Simulation summary

Crystal & Symmetry & Functional & Result \\
\hline
Zn₇V₆ & R3̄m, rhombohedral & DFT-r2SCAN & mean Bader basin volume (V) 13.1 Å³; mean Bader basin volume (Zn) 14.3 Å³ \\
UCu₄Tl₃Se₆ & P2₁/c, monoclinic & DFT-r2SCAN & mean Bader basin volume (Tl) 30.9 Å³; mean Bader basin volume (Cu) 13.3 Å³; mean Bader basin volume (U) 19.8 Å³; mean Bader basin volume (Se) 28.6 Å³ \\
PuRb₂F₅ & Pnma, orthorhombic & r2SCAN+U & mean Bader basin volume (Rb) 24.7 Å³; mean Bader basin volume (Pu) 18.5 Å³; mean Bader basin volume (F) 16.4 Å³ \\
NH4B11O16(OH)2 & C2/c & r2SCAN+rVV10 & mean Bader basin volume (N) 15.2 Å³; mean Bader basin volume (H) 2.4 Å³; mean Bader basin volume (B) 1.5 Å³; mean Bader basin volume (O) 16.5 Å³ \\
Co₃Rb₈O₈ & C2/m, monoclinic & r2SCAN+U & mean Bader basin volume (Rb) 28.0 Å³; mean Bader basin volume (Co) 19.7 Å³; mean Bader basin volume (O) 19.6 Å³ \\
GaFe₂Ba₃O₉ & P3̄m1, trigonal & r2SCAN+U & mean Bader basin volume (Ba) 19.8 Å³; mean Bader basin volume (Fe) 7.0 Å³; mean Bader basin volume (Ga) 7.2 Å³; mean Bader basin volume (O) 11.8 Å³ \\
Pd₃Mg₂Sc₃ & Immm, orthorhombic & DFT-r2SCAN & mean Bader basin volume (Sc) 11.8 Å³; mean Bader basin volume (Mg) 15.6 Å³; mean Bader basin volume (Pd) 28.3 Å³ \\
BaCo2(PO4)2·H2O & C2 & r2SCAN+U & mean Bader basin volume (Ba) 24.7 Å³; mean Bader basin volume (Co) 9.9 Å³; mean Bader basin volume (H) 1.9 Å³; mean Bader basin volume (P) 2.8 Å³; mean Bader basin volume (O) 14.9 Å³ \\
Zr₄N₃ & C2/m, monoclinic & DFT-r2SCAN & mean Bader basin volume (Zr) 15.1 Å³; mean Bader basin volume (N) 12.2 Å³ \\
V₂ZnS₄ & Ima2, orthorhombic & DFT-r2SCAN & mean Bader basin volume (Zn) 13.2 Å³; mean Bader basin volume (V) 9.7 Å³; mean Bader basin volume (S) 23.2 Å³ \\
Co₅WSc₂B₂ & P4/mbm, tetragonal & DFT-r2SCAN & mean Bader basin volume (Sc) 9.6 Å³; mean Bader basin volume (W) 16.1 Å³; mean Bader basin volume (Co) 12.6 Å³; mean Bader basin volume (B) 8.5 Å³ \\
C₄H₁₂N₂S₂Zn & C2/c, monoclinic & r2SCAN+rVV10 & mean Bader basin volume (N) 13.6 Å³; mean Bader basin volume (H) 5.7 Å³; mean Bader basin volume (Zn) 13.5 Å³; mean Bader basin volume (C) 8.4 Å³; mean Bader basin volume (S) 30.5 Å³ \\
Al₂GaMg & P4/mmm, tetragonal & DFT-r2SCAN & mean Bader basin volume (Mg) 5.9 Å³; mean Bader basin volume (Ga) 24.1 Å³; mean Bader basin volume (Al) 19.4 Å³ \\
ZnIr₅Nb₄ & P4/mmm, tetragonal & DFT-r2SCAN & mean Bader basin volume (Nb) 12.5 Å³; mean Bader basin volume (Ir) 18.8 Å³; mean Bader basin volume (Zn) 10.0 Å³ \\
Au₂EuCaGe₂ & Imm2, orthorhombic & DFT-r2SCAN & mean Bader basin volume (Ca) 13.5 Å³; mean Bader basin volume (Eu) 19.2 Å³; mean Bader basin volume (Au) 26.8 Å³; mean Bader basin volume (Ge) 21.8 Å³ \\
Al₂Rh₁₃ & P1̄, triclinic & DFT-r2SCAN & mean Bader basin volume (Rh) 15.0 Å³; mean Bader basin volume (Al) 5.5 Å³ \\
C₂H₁₄F₄N₂O₂V & P1̄, triclinic & r2SCAN+U+rVV10 & mean Bader basin volume (N) 12.2 Å³; mean Bader basin volume (H) 3.8 Å³; mean Bader basin volume (V) 7.1 Å³; mean Bader basin volume (C) 9.4 Å³; mean Bader basin volume (O) 16.4 Å³; mean Bader basin volume (F) 14.3 Å³ \\
ZnCu₂RhY₄ & R3̄m, rhombohedral & DFT-r2SCAN & mean Bader basin volume (Y) 16.3 Å³; mean Bader basin volume (Rh) 29.8 Å³; mean Bader basin volume (Cu) 23.7 Å³; mean Bader basin volume (Zn) 25.6 Å³ \\
CoCaH₃ & Pm3̄m, cubic & DFT-r2SCAN & mean Bader basin volume (Ca) 12.2 Å³; mean Bader basin volume (Co) 12.5 Å³; mean Bader basin volume (H) 6.4 Å³ \\
Pt₅RhHf₂ & Pbam, orthorhombic & DFT-r2SCAN & mean Bader basin volume (Hf) 11.4 Å³; mean Bader basin volume (Rh) 15.6 Å³; mean Bader basin volume (Pt) 17.7 Å³ \\
SrTeSe₂ & Pm, monoclinic & r2SCAN+rVV10 & mean Bader basin volume (Sr) 19.9 Å³; mean Bader basin volume (Te) 30.9 Å³; mean Bader basin volume (Se) 33.1 Å³ \\
Ga₄Ni₆Ca & P6̄m2, hexagonal & DFT-r2SCAN & mean Bader basin volume (Ca) 12.7 Å³; mean Bader basin volume (Ni) 13.5 Å³; mean Bader basin volume (Ga) 13.9 Å³ \\
PtFeSc₂ & P4/mmm, tetragonal & DFT-r2SCAN & mean Bader basin volume (Sc) 10.7 Å³; mean Bader basin volume (Fe) 21.5 Å³; mean Bader basin volume (Pt) 25.6 Å³ \\
Rh₃NaFr₂F₁₂ & R3̄m, rhombohedral & DFT-r2SCAN & mean Bader basin volume (Fr) 41.7 Å³; mean Bader basin volume (Na) 7.7 Å³; mean Bader basin volume (Rh) 12.2 Å³; mean Bader basin volume (F) 14.4 Å³ \\